First-principles data

[r2SCAN+rVV10] Hf₂Ca₃O₇ (space group Cmc2₁), partner: Al(001): work of adhesion to Al(001) by r2SCAN+rVV10 = 1.17 J/m², wetting ratio with Al(001) by r2SCAN+rVV10 = 0.48, energy of the interface with Al(001) by r2SCAN+rVV10 = 1.19 J/m²
[r2SCAN+rVV10] ZrSi₃ (space group Cmcm), partner: Al(001): work of adhesion to Al(001) by r2SCAN+rVV10 = 2.39 J/m², wetting ratio with Al(001) by r2SCAN+rVV10 = 0.98, energy of the interface with Al(001) by r2SCAN+rVV10 = 0.64 J/m²